Simulation summary

r2SCAN on HSE06 geometries predicts that the vacancy–Hf complex (V(O)–Hf(Al)) in α-Al2O3 (charge -1, spin 1, about C1 symmetry, nucleus: O with 4 Al at 1.82 to 1.97 Å, 3.15 Å from the atom with the most spin) (remark: the ground state is unsure) has a quadrupole coupling eQVzz/h of ¹⁷O of 2.08 MHz and a net spin on the atom (in its Voronoi cell) of 0.053 electrons.